DFT-r2SCAN gives monoclinic GaAl4YN6 (space group C2, no. 5) (remark: doubtful) a mean electron mass of 0.49 m_e. PBE+D3(BJ) predicts that a two-dimensional (2D) nanosheet of rhombohedral InBiSe3 (space group R3m, no. 160) (1 ML) has a mean electron mass of 0.14 m_e. rev-vdW-DF2 gives a two-dimensional (2D) nanosheet of alpha-GeSe (space group Pnma, no. 62) (1 ML) (remark: doubtful) a mean electron mass of 0.20 m_e. DFT (LDA) gives a two-dimensional (2D) nanosheet of monoclinic InBi2SbS2Te4 (space group Pm, no. 6) (number of layers: 2) a mean electron mass of 0.13 m_e.